## wurtzite GaN co-doped with Be (25% of cation sites) and Hf (25% of cation sites), zero pressure, one Ga24Be12Hf12N48 SQS, single-domain state
r2SCAN results
remark: the same calculation in r2SCAN+rVV10 missed its lab check
piezoelectric constant d33: 10.5 pm/V
piezoelectric constant d31: -3.6 pm/V
piezoelectric constant d15: -0.2 pm/V
piezoelectric constant d33,f of a clamped film (along c): 7.27 pm/V

## SiH2I* → SiH2* + I* on the Mo/Si-terminated (110) surface of tetragonal MoSi2
optB88-vdW//rev-vdW-DF2 results
remark: the same calculation in rev-vdW-DF2 missed its lab check
activation barrier from the adsorbed reactant: 0.26 eV

## 3R-MoS2 (R3m), Fe on Mo's site
DD-RSH-CAM results
distance from the Fe atom to its nearest neighbour, S (charge 0): 2.42 Å
displacement of the Fe atom from the lattice site (charge 0): 0.01 Å
distance from the Fe atom to its nearest neighbour, S (charge -1): 2.42 Å
displacement of the Fe atom from the lattice site (charge -1): 0.06 Å
distance from the Fe atom to its nearest neighbour, S (charge -2): 2.41 Å
displacement of the Fe atom from the lattice site (charge -2): 0.02 Å

## homogeneous gas-phase protolytic reaction between SiH2Cl2 and HCOOH producing SiHCl2OCHO and H2
CCSD(T)//ωB97X-D3(BJ) results
reaction enthalpy at 298 K: -81.0 kJ/mol

## a-Si3N4 with 4.3 NH2/nm² and 4.3 NH/nm², reaction N-H* + Hf(NMe2)4 → N-Hf(NMe2)3* + HNMe2 (Hf(NMe2)4 = tetrakis(dimethylamido)hafnium) at a full inhibitor layer of 1,2,4-triazole (bound by triazole + NH2* → C2H2N3* + NH3; 3.4 per nm²), less one molecule per cell,, 1.16 nm² of surface per supercell
r2SCAN+rVV10 results
remark: not checked against measurements; its edge-sharing tetrahedra may be unusually reactive; one patch of a glass that a learned potential made; the slab has a lower form
transition-state energy (relative to the separated reactants): -0.14 eV
activation barrier (from the adsorbed state): 1.22 eV
shift of the transition-state energy by the inhibitor (inhibited less uninhibited surface, each at its best site): 0.77 eV
reaction energy (from the separated reactants to the adsorbed products): -0.30 eV
reaction energy (from the separated reactants to the separated products): -0.40 eV

## methyl-terminated amorphous SiO2 with residual OH (2.8 Si-CH3 and 1.4 OH per nm²), a model of SiOCH, 1-hexyne adsorbed, 1.45 nm² supercell, gas pressure 10 Pa
transition-state theory on optB88-vdW//r2SCAN+rVV10 results
remark: not checked against measurements; one patch of a glass that a learned potential made; the slab may have a lower form
log10 of the equilibrium fractional coverage by the intact molecule, ignoring reactions (250 °C): -4.4

## fragmentation of gaseous SiCl3(NCO) into SiCl3 and NCO⁻ upon electron capture
CCSD(T)//ωB97X-D3(BJ) results
remark: not checked against measurements
thermochemical threshold energy at 0 K: 1.55 eV

## bare Ge(100) slab with buckled Ge–Ge dimers in p(2×2) periodicity, SiH4 adsorbed, 1.28 nm² supercell, gas pressure 10 Pa
transition-state theory on HSE06-D3(BJ)//r2SCAN+rVV10 results
remark: not checked against measurements
log10 of the equilibrium fractional coverage by the intact molecule, ignoring reactions (250 °C): -6.0

## melt-quenched amorphous InGaZnO4 (quench rate 3 K/ps), In atom (bonded to 6 O; to 5 O without the defect; 3.48 Å from the defect) at interstitial H (charge -1; as H on metal; nearest metals Zn at 1.6 Å, Zn at 1.8 Å, Ga at 3.0 Å, Zn at 3.4 Å and Zn at 3.4 Å)
r2SCAN results
remark: not checked against measurements; a learned potential made the glass; usually not the lowest form at this charge; includes a lasting rearrangement of the glass; without the cell's charged background, about 0.2 eV higher per unit of positive charge; with the core hole its sign may differ
initial-state In 1s binding-energy shift (relative to its element's mean in the defect-free film): 0.26 eV
initial-state In 1s binding-energy shift (relative to the same atom without the defect): -0.17 eV

## hydroxylated monoclinic HfO2(-111), with 2.3 terminal OH and 2.3 bridging OH per nm², surface O atom (bonded to 3 Hf, and to Hf of the adsorbate; 2.1 Å below the adsorbate-free surface's top heavy atom) beside the adsorbed product of the step O-H* + (O)2Hf(NMe2)2* → (O)3Hf(NMe2)* + HNMe2 (earlier: Hf(NMe2)4 binds at O-H and loses NMe2 as HNMe2, then the grafted group loses NMe2 as HNMe2 to another O-H), coverage 0.76 per nm²
r2SCAN on r2SCAN+rVV10 geometries results
remark: the product may have lower forms
Bader charge of O (ground state): -1.33 e
Bader charge of O (with the core hole, counting its charge): -0.81 e

## Si(CH3)2(OC(CF3)(CHC(CF3)(O)))/Ru(0001) adsorption system
rev-vdW-DF2 results
remark: this method missed its lab check
formation energy (against CH4(g), SiH4(g), H2O(g), HF(g) and H2(g)): 6.51 eV

## •Si≡(Ge,O,Si) dangling bond near the interface of the HfO2/SiO2/Si0.75Ge0.25(001) stack with the Si0.75Ge0.25 strained to Si, 0.6 Å into the Si0.75Ge0.25 from interface 1, the upper (001) face of Si0.75Ge0.25 against SiO2, total charge 0, reaction: Si-H → bare Si + H in a nearby bond
r2SCAN results
remark: one path at one site in one model; only H's modes are counted; the same calculation in HSE06 missed its lab check
zero-point correction to the forward barrier (with hydrogen): -0.078 eV
zero-point correction to the forward barrier (with deuterium): -0.055 eV
zero-point correction to the reverse barrier (with hydrogen): -0.059 eV
zero-point correction to the reverse barrier (with deuterium): -0.041 eV
zero-point correction to the reaction energy (with hydrogen): -0.019 eV
zero-point correction to the reaction energy (with deuterium): -0.013 eV

## amorphous In-Ga-Zn oxide (In:Ga:Zn = 1:3:2), O atom (neighbours Ga at 1.90 Å (which has 3 O), Ga at 1.91 Å (4 O), Zn at 2.17 Å (5 O), In at 2.19 Å (5 O); 2.96 Å from the defect) at an O vacancy (charge 0; the missing O was bonded to 1 In and 2 Ga; nearest metals Ga at 1.5 Å, Ga at 1.6 Å, In at 2.7 Å, Zn at 3.3 Å and In at 3.5 Å)
r2SCAN with half a core hole results
remark: such values missed their lab check; a learned potential made the glass
shift of the onset of the O K-edge absorption (relative to the same atom without the defect): -0.51 eV
shift of the centroid of the O K-edge absorption (relative to the same atom without the defect): -0.05 eV

## alpha-Al2O3, point defect Sn_Al, lowest-energy structure taken separately for each charge
r2SCAN results
remark: not checked against measurements
relaxation volume (charge +1, Fermi level at the valence band top): 9.3 Å³
relaxation volume (charge +1, Fermi level at the conduction band bottom): 17.2 Å³
slope of the formation energy with tensile biaxial strain in the (001) plane (charge +1, Fermi level at the valence band top): -165 meV/%
slope of the formation energy with tensile strain under uniaxial stress along [100] (charge +1, Fermi level at the valence band top): -58 meV/%

## RhH(PF3)4* + H* → Rh(PF3)4* + H2* step on the (110) surface of RhAl with mixed Al/Rh termination
RPBE//rev-vdW-DF2 results
remark: this method puts whole depositions too far uphill
reaction energy (each species adsorbed separately): 0.31 eV

## CoSi (P2_13, #198), freestanding 0.88-nm-thick (100)-oriented thin film, at 300 K, transport along the better-conducting in-plane <100> axis, 16 atomic layers thick, two Co/Si surfaces each cut 0.87 Å above the adjacent Co/Si layer
r2SCAN results
remark: not checked against measurements; magnetic here, unlike the bulk, perhaps spuriously; functionals differ widely on its moments
ballistic conductance per width: 2.26 G₀/nm
ballistic conductance per cross-sectional area: 0.200 ×10¹⁵ S/m²
ratio to the bulk's ballistic conductance per area: 3.04
ratio to the bulk's conductivity (at the same constant relaxation time): 4.51
share of the ballistic conductance in the majority spin channel: 58 %

## gas-phase ion-pair formation e⁻ + GeCl2(NMe2)2 → GeCl2(NMe2)⁻ + NMe2⁺ + e⁻
r2SCAN-D4//ωB97X-D3(BJ) results
remark: not checked against measurements; a ground state's spin is unsure; the ion is taken intact, though it has a lower isomer
thermochemical threshold energy at 0 K: 8.37 eV

## bare copper(111), reaction HfCl4 → HfCl3* + Cl*, 0.88 nm² supercell, gas pressure 10 Pa
transition-state theory on r2SCAN+rVV10 results
remark: this method missed its lab check on sticking probabilities; the product can fall back, so it assumes a further step that takes 1 s
log10 of the net rate per site in s⁻¹, ignoring competing reactions (150 °C): 0.0
log10 of the net rate per site in s⁻¹, ignoring competing reactions (250 °C): -1.4
log10 of the net rate per site in s⁻¹, ignoring competing reactions (350 °C): -3.1
log10 of the net rate per site in s⁻¹, ignoring competing reactions (450 °C): -4.3

## the gas-phase reaction AsCl2(NEt2) → AsCl2 + NEt2
PBE0-D3(BJ) results
As-N distance to the leaving ligand in the reactant: 1.796 Å
total Wiberg-Mayer bond order to the leaving ligand: 1.02
relaxed force constant of the bond that breaks: 341 N/m
Bader charge on the leaving ligand in the reactant: -0.40 e
electronic dissociation energy to unrelaxed fragments: 273 kJ/mol

## gas-phase electron–SeCl(NCO) collision process yielding the Se(NCO)⁺ fragment ion, a neutral Cl atom and 2 free electrons
r2SCAN-D4//ωB97X-D3(BJ) results
remark: not checked against measurements
thermochemical threshold energy at 0 K: 11.46 eV

## aqueous Si–N bond cleavage in Si(NH2)3-N(SiH3)2 (Si3N4 cluster model) by H2O with the assistance of H2SO4, associative mechanism, 3 additional explicit waters, preformed etchant complex at 1 mol/L
r2SCAN-D4/SMD//B3LYP-D4 results
remark: this method missed its lab check; probably overstates the barrier, as another protonated group would leave first; ωB97M-V's Si-N barriers are far below those from measured etch rates
Gibbs energy barrier at 25 °C (largest rise from the reactants or any minimum reached first, even off the path): 80.9 kJ/mol
log10 of the Eyring rate per bond in s⁻¹ (25 °C, 1 mol/L of preassociated etchant): -1.4

## wurtzite Al0.75Sc0.25N with Ca on 6.25% of the cation sites and compensating vacancies on 2.08% of the N sites, stress-free, one quasi-random Al33Sc12Ca3N47 cell, single domain
HSE06 results
remark: not checked against measurements
piezoelectric constant e33: 2.75 C/m²
piezoelectric constant e31: -0.56 C/m²
piezoelectric constant e15: -0.33 C/m²
piezoelectric constant e31,f of a clamped film: -2.12 C/m²

## an isolated pair of neutral S and Te atoms, lowest electronic state found, relative to the separate atoms
scalar-relativistic Hartree-Fock results
remark: not checked against measurements
interaction energy (0.25 Å apart): 8749.3 eV
interaction energy (0.3 Å apart): 5849.9 eV
interaction energy (0.35 Å apart): 3999.8 eV
interaction energy (0.45 Å apart): 2041.9 eV
interaction energy (0.5 Å apart): 1528.6 eV
interaction energy (0.6 Å apart): 913.0 eV

## amorphous Si3N4 with 4.3 NH2 and 4.3 NH per nm² versus amorphous SiO2 with 4.1 OH per nm², initial uptake of tetraisopropoxohafnium with no inhibitor, precursor at 10 Pa
transition-state theory on r2SCAN+rVV10 (no better than guessing on published processes) results
remark: this method missed its lab check on sticking probabilities; first steps on ideal surfaces, not a film's selectivity; one patch of a glass that a learned potential made; the slab has a lower form; this approach missed its lab check on selectivity
log10 of the uptake rate on Si3N4 over that on SiO2 (150 °C): 0.0
log10 of the uptake rate on Si3N4 over that on SiO2 (250 °C): 0.0
log10 of the uptake rate on Si3N4 over that on SiO2 (350 °C): -0.5

## bare Si(100) slab with buckled Si–Si dimers in p(2×2) periodicity, reaction SiCl4 → SiCl3* + Cl*, 1.18 nm² of surface per supercell
optB88-vdW//r2SCAN+rVV10 results
remark: r2SCAN+rVV10 missed its lab check on barriers; a lower path may exist; the path was followed in a higher electronic state
activation barrier (from the adsorbed state): 0.31 eV
transition-state energy (relative to the separated reactants): -0.23 eV

## Mo (Im-3m, #229), Ga_Mo at the unstable stacking fault along the 1/2[1-11] slip path on (110)
r2SCAN results
Bader charge of Ga (on the site nearest the fault plane): -0.27 e
distance from Ga to its nearest atom (on the site nearest the fault plane): 2.712 Å
Bader charge of Ga (far from the fault): -0.22 e
distance from Ga to its nearest atom (far from the fault): 2.76 Å
relaxation volume (far from the fault): -1.3 Å³

## Ti–ligand bond breaking in Ti(N(CH3)2)(NH2)* to produce Ti(NH2)* + N(CH3)2* on the N/Ti-terminated TiN(100) slab
harmonic transition-state theory on r2SCAN+rVV10//rev-vdW-DF2 results
remark: the same calculation in rev-vdW-DF2 missed its lab check on barriers
log10 of the forward rate constant in s⁻¹ (200 °C): -9.8
log10 of the forward rate constant in s⁻¹ (300 °C): -5.9
log10 of the forward rate constant in s⁻¹ (400 °C): -3.1
log10 of the backward rate constant in s⁻¹ (300 °C, per site at unit coverages): 7.8

## a-Al2O3/a-InGaZnO4 stack, Zn atom (bonded to 4 O at 1.93 to 2.09 Å; 2.1 Å from the defect's centre; 6.8 Å into the amorphous InGaZnO4 from the interface) at an O vacancy (charge +2; 6.4 Å into the amorphous InGaZnO4 from the interface) in a stack
PBEsol ΔSCF on HSE06 geometries results
remark: atoms' shifts narrowly missed their lab check; one small model of the interface; includes a wider rearrangement of the stack; atoms move off their sites; the defect has rebonded away from its first site
core-level Zn 2p binding-energy shift (relative to the same atom without the defect): 0.76 eV
initial-state part of the Zn 2p shift (relative to the same atom without the defect): 0.81 eV
final-state (screening) part of the Zn 2p shift (relative to the same atom without the defect): -0.05 eV

## Lu-doped wurtzite Al0.83Sc0.17N with Lu on 12.5% of cation sites, zero pressure, one Al34Sc8Lu6N48 SQS
PBEsol results
remark: the same calculation in r2SCAN+rVV10 missed its lab check
optical permittivity perpendicular to c: 5.33
optical permittivity along c: 5.63

## CH4* → CH3* + H* on Si-terminated HfSi(210) (b < c < a)
r2SCAN+rVV10//rev-vdW-DF2 results
remark: not checked against measurements
reaction energy (each species adsorbed separately): 0.59 eV

## Rh (Fm-3m, #225), freestanding 1.14-nm-thick (100)-oriented thin film, 6 atomic planes, ordered array of 6.9 N adatoms per nm² on the upper surface
RPBE on rescaled r2SCAN geometries results
remark: not checked against measurements
adsorption energy per N atom (against ½ N2, negative if bound, without zero-point energy): -0.11 eV

## ionizing electron–Si(SH)3 collision producing Si(SH)2 + SH⁺ + 2e in the gas phase
B2GP-PLYP-D3(BJ)//ωB97X-D3(BJ) results
remark: not checked against measurements
thermochemical threshold energy at 0 K: 12.23 eV